Computed values

Ti4AlSnC2 (space group P-6m2) was studied in r²SCAN, where its calculated density equals 5.217 g cm⁻³, its average nearest-neighbor distance equals 2.319 Å, its unit-cell edge length a equals 3.110 Å, its length of lattice vector c equals 13.72 Å and its average of the 3 shortest interatomic distances from the Ti site equals 2.121 Å.